Computed values

formula  space group  method  θ$_{D}$^el [K]
Mg4 Rb1 Sb3  P4/mmm  PBEsol  193.7
Al1 I1 O6 Ra1  P312  PBEsol  376.7
ScZr4Tl  Cmmm  PBEsol  244.6
Cd4 O3 S1  P6$_{3}$mc  PBEsol  203.3
Al3 N2 P1  Imm2  PET-OMat-S (machine-learned potential)  743.8
NiO2F  C2221  PBEsol  480.5
F4 La2 S2 Sr1  I4/mmm  PBEsol  379.2
Pd2 Pt1 Zr1  P4/mmm  HSE06  359.1
Cd1 Na2 Se2  P3m1  PBEsol  208.8
Ag1 Pt1  P4/nmm  r2SCAN  246.0
V5Ge  Cmmm  PBEsol  448.1
S1 Sb4 Se3 Te4  P1  PET-OMAD-S+D3(BJ) (machine-learned potential)  178.4
Ca2 Ge1 P2 Pd4 Si1  Amm2  PBEsol  333.4
MoSi2-type Ti$_{2}$Pd  I4/mmm  r2SCAN  404.3
BaCdOSe  P63mc  PBEsol  216.2
HfTiO4  P2/c  PBEsol  406.2
MoP$_{2}$ (molybdenum diphosphide)  C2/m  r2SCAN  617.6
Li2CdGeS2Se2  C2  PBEsol  238.3
Al1 Au1 S2  R-3m  LDA  280.1
Sc2Si2Se7  C2/m  PBEsol  262.8
NbAuAl2  P4/mmm  HSE06  385.4
Ba4BiTe2Br  I4/mmm  PBEsol  163.7
Ba1 Mg3 Se4  P6$_{3}$/mmc  PBEsol  304.2
PbLa2SnO6  R3  PBEsol  289.1